When rubidium auride (Pnma) is calculated with HSE06, the calculated least direct gap is 0.84 eV.
We ran HSE06 on RbTlI2Br2 (I4mm) and found that its calculated least direct gap is 2.94 eV.
We ran HSE06 on Ca3O4H2 (P63mc) and found that its calculated least direct gap is 5.83 eV.
When Tl2Rb2GeO4 (P21/c) is calculated with r2SCAN+rVV10, the calculated least direct gap is 2.89 eV.